Calculated properties

tetragonal MgMnSe2 (magnesium manganese selenide) (space group P-4m2), at 1.5 GPa; TPSSh; calculated band gap E_g: 1.95 eV
hexagonal intermetallic NbZnGa (space group P63/mmc); LDA; calculated band gap E_g: 0.00 eV
monoclinic Ni2CuSe6 (nickel copper selenide) (space group C2/m), +1% uniaxial strain along [010]; r2SCAN (remark: doubtful: it relaxed to a cell whose proportions differ from the given one's by over 8%); calculated band gap E_g: 0.00 eV
trigonal BeCdHgSe3 (beryllium cadmium mercury selenide) (space group P3m1); GLLB-SC; calculated band gap E_g: 1.03 eV
orthorhombic intermetallic Co4Ni5Pt (space group Amm2), +3.6% shear strain between [100] and [001]; HSE06; calculated band gap E_g: 0.00 eV
tetragonal OSZr; HSEsol; calculated band gap E_g: 1.46 eV
monoclinic C7H7NO2S4 (space group P21/c); revM06; calculated band gap E_g: 3.86 eV
Ag5Ge (space group R32); HSE06; calculated band gap E_g: 0.00 eV
monoclinic AgSn2InTe4 (silver tin indium telluride) (space group P2/m); PBEsol; calculated band gap E_g: 0.00 eV
LiMnBi (space group P4/nmm); HSE06 (remark: not the ground state); calculated band gap E_g: 0.00 eV
wolframite InO4Ta (space group P2/c); HSE06; calculated band gap E_g: 5.26 eV
tetragonal CaRuFeP2 (calcium ruthenium iron phosphide) (space group I-4m2), on the lattice of SrRuFeP2; HSEsol; calculated band gap E_g: 0.00 eV